{"formula": "amorphous indium gallium zinc oxide with an atomic ratio of In:Ga:Zn = 1:1:2", "case": "In atom (bonded to 6 O; 3.53 Å from the defect) at an O vacancy holding one H (charge +1; as H on metal; the missing O was bonded to 2 Ga and 1 Zn; nearest metals Ga at 1.7 Å, Ga at 1.9 Å, Zn at 2.0 Å, In at 3.2 Å and Zn at 3.4 Å)", "xc": "LAK on r2SCAN geometries", "remark": "such values missed their lab check, which had only other elements; a learned potential made the glass", "¹¹⁵In C_Q [MHz]": 174}
{"formula": "a-InGaZnO4", "case": "In atom (neighbours O at 2.00, 2.13 and 2.15 Å; H at 1.73 Å; nearest metal Zn at 3.29 Å; 1.73 Å from the defect) at an O vacancy holding one H (charge -1; as H on metal; the missing O was bonded to 3 In and 1 Zn; nearest metals Zn at 1.5 Å, Zn at 1.7 Å, Zn at 1.8 Å, Zn at 2.4 Å and Zn at 3.2 Å)", "xc": "LAK on r2SCAN geometries", "remark": "such values missed their lab check, which had only other elements; a learned potential made the glass; metals trap two of the electrons, and in HSE06 such forms are almost never as stable as charge +1; includes a lasting rearrangement of the glass", "¹¹⁵In C_Q [MHz]": -410, "ηQ": 0.25}
{"formula": "a-InGaO (In:Ga = 2:1)", "case": "In atom (bonded to 4 O and 1 H; to 6 O without the defect; 1.83 Å from the defect) at interstitial H (charge -1; as H on metal; nearest metals Ga at 1.8 Å, In at 1.8 Å, In at 2.9 Å, Ga at 3.0 Å and Ga at 3.3 Å)", "xc": "r2SCAN", "remark": "such values missed their lab check, which had only other elements; a learned potential made the glass; usually not the lowest form at this charge", "¹¹⁵In C_Q [MHz]": -192, "ηQ": 0.72}
{"formula": "amorphous indium gallium zinc oxide with an atomic ratio of In:Ga:Zn = 3:1:1", "case": "In atom (bonded to 6 O at 2.12 to 2.40 Å), pristine structure from quench run 4", "xc": "HSE06 on r2SCAN geometries", "remark": "such values missed their lab check, which had only other elements; a learned potential made the glass", "¹¹⁵In C_Q [MHz]": 216}